First-principles data

* a-In–Ga–Zn–O with cation ratio In:Ga:Zn = 1:2:1, O atom (bonded to 2 Ga and 1 Zn; 3.94 Å from the defect) at interstitial H (charge -1; as a hydroxyl; nearest metals Ga at 2.5 Å, In at 2.7 Å, In at 3.0 Å, Ga at 3.1 Å and Zn at 3.1 Å): HSE06 on r²SCAN geometries (remark: such values missed their lab check; a learned potential made the glass; it may ionize in a larger cell; metals trap two of the electrons, and in HSE06 such forms are almost never as stable as charge +1) quadrupole coupling C_Q of ¹⁷O 5.78 MHz